Simulation summary

amorphous oxide of In and Zn in the atomic ratio 1:3, O atom (bonded to 2 In and 2 Zn; 2.45 Å from the defect) at an O vacancy with one H 4.1 Å away (charge -1; as H on metal; the missing O was bonded to 1 In and 3 Zn; the metals nearest to the vacant site are In at 1.4 Å, Zn at 1.8 Å, Zn at 2.1 Å, Zn at 2.7 Å and Zn at 3.3 Å) by HSE06 on r²SCAN geometries (remark: such values missed their lab check; a learned potential made the glass; it may ionize in a larger cell; metals trap two of the electrons, and in HSE06 such forms are almost never as stable as charge +1; the sign means little, as η is near 1) => ¹⁷O quadrupolar coupling constant C_Q -1.67 MHz